compound & system & theory & remark & result \\
\hline
negative-ion formation pathway Re(OH) + e⁻ → OH⁻ + Re in the gas phase & - & ωB97M-V//ωB97X-D3(BJ) & not checked against measurements; includes a large, rough spin-orbit shift & thermochemical onset at 0 K 1.83 eV \\
amorphous InGaZnO4 (cooled at 270 K/ps) & O atom (neighbours Zn at 2.00 Å (which has 4 O), In at 2.04 Å (5 O), Ga at 2.04 Å (5 O), In at 2.33 Å (5 O); 2.92 Å from the defect) at an O vacancy (charge 0; the missing O was bonded to 2 In and 2 Zn; nearest metals Zn at 1.7 Å, In at 1.9 Å, In at 2.1 Å, Zn at 2.6 Å and Zn at 3.2 Å), 1 eV broadening, energy scale calibrated to ZnO's measured peak & r2SCAN with half a core hole & such values missed their lab check; a learned potential made the glass & photon energy at which the O K-edge absorption cross section first reaches 0.25 Mb 530.65 eV; absorption-weighted mean photon energy ⟨E⟩ at the O K edge from 528 to 548 eV 538.94 eV; O K-edge NEXAFS peak position (1st of 4) 531.9 eV; absorption peak position E$_{peak}$ at the O K edge (peak 2 of 4) 535.1 eV; O K-edge absorption peak energy (3rd of 4 peaks) 540.7 eV; energy position of peak 4 of 4 in the O K-edge X-ray absorption near-edge structure 545.7 eV \\
gas-phase reaction NbF4(NHtBu) → NbF4 + NHtBu & - & PBE0-D3(BJ) & not checked against measurements & bond dissociation enthalpy at 298 K 313.6 kJ mol⁻¹; entropy of reaction at 298 K and 1 bar 194 J/(mol K) \\
InN & Ru$_\text{i}$ center & DD-RSH-CAM & an unsure finite-size correction; a lower state may be missing; less sure for a partly filled d or f shell; this method missed its lab check & charge-state transition level (2+/3+) referenced to the VBM 0.41 eV; charge-state transition level (2+/3+) under the CBM 0.27 eV \\